Computed values

a-InGaZnO₄ model prepared by cooling at 3 K/ps, O atom (bonded to 2 In and 2 Zn at 1.93 to 2.34 Å), defect-free, quenched sample 1 by r2SCAN with semicore states (remark: such values missed their lab check; a learned potential made the glass) => ¹⁷O quadrupole coupling C_Q (eQV_zz/h) 2.21 MHz
gas-phase dissociative ionization e⁻ + GaH2Ph → GaHPh⁺ + H + 2 e⁻ by B2GP-PLYP-D3(BJ)//ωB97X-D3(BJ) (remark: not checked against measurements) => thermochemical threshold Eth(0 K) 9.60 eV